Calculations on SrPbGeO4 [P212121] (+0.75% biaxial strain in the (010) plane) with PBE yield an electron effective mass of 0.89 m_e.